[DD-RSH-CAM] InAlP2 (P-4m2), Fe interstitial defect (Fe_i) (remark: this charge state isn't settled): Fe–P nearest-neighbour bond length for charge +2 = 2.42 Å, Fe–P nearest-neighbour bond length for charge +1 = 2.31 Å, Fe–P nearest-neighbour bond length for charge 0 = 2.38 Å